Simulation summary

r²SCAN predicts that an In atom (bonded to 5 O at 2.02 to 2.18 Å) in a-InGaZnO4 obtained at a quenching rate of 3 K ps⁻¹ (quenched, defect-free, sample ID 8) (remark: such values missed their lab check, which had only other elements; a learned potential made the glass) has a ¹¹⁵In C_Q of 352 MHz and an asymmetry parameter η of the electric field gradient tensor of 0.69.